The initial uptake of HfCl4 after the inhibitor pyridine (100 Pa; a layer with a one-molecule gap in each cell wherever it stays) on bare Cu(111) as against amorphous TiO2 with 4.1 × 10¹⁴ OH/cm² (precursor at 10 Pa) was studied in transition-state theory on optB88-vdW//r2SCAN+rVV10 (no better than guessing on published processes) (remark: r2SCAN+rVV10 missed its lab check on sticking probabilities; first steps on ideal surfaces, not a film's selectivity; one patch of a glass that a learned potential made; the limits are for a further step that takes 1 s or no time; this approach missed its lab check on selectivity; uptake on Cu(111) is rough; uptake on TiO2 may be too high), where its lower limit of log10 of the uptake rate on Cu(111) over that on TiO2 (150 °C) equals -8.1, its lower limit of log10 of the uptake rate on Cu(111) over that on TiO2 (250 °C) equals -9.6, its lower limit of log10 of the uptake rate on Cu(111) over that on TiO2 (350 °C) equals -10.6, its upper limit of log10 of the uptake rate on Cu(111) over that on TiO2 (150 °C) equals 0.0, its upper limit of log10 of the uptake rate on Cu(111) over that on TiO2 (250 °C) equals 0.0 and its upper limit of log10 of the uptake rate on Cu(111) over that on TiO2 (350 °C) equals 0.0.